DFT results

We ran DFT-r2SCAN on GaAl3CoRuSc3 (P-6) and found that its ΔEf is -0.62 eV atom⁻¹.

We ran r²SCAN+SOC on a freestanding sheet of Mo3Ta2S10 (Cm) (1 layer) (remark: doubtful: it includes the strain energy of another functional's geometry) and found that its ΔEf is -1.06 eV atom⁻¹.

We ran DFT-PBEsol on CsKPdH2 (I4mm) and found that its ΔEf is -0.22 eV atom⁻¹.

When Al4GaN5 (I-4) is calculated with DFT-PBEsol, the ΔEf is -1.32 eV atom⁻¹.

When Ti2Mo5CrN8 (P3m1) is calculated with PET-OMat-S (machine-learned potential), the ΔEf is -0.74 eV atom⁻¹.

We ran DFT-PBEsol on Bi2Na3K3 (P3m1) and found that its ΔEf is -0.39 eV atom⁻¹.

We ran DFT-r2SCAN on PtNiCu2Al6 (Cm) and found that its ΔEf is -0.56 eV atom⁻¹.

We ran PET-OMat-S (machine-learned potential) on MgCuAs (P3m1) and found that its ΔEf is -0.29 eV atom⁻¹.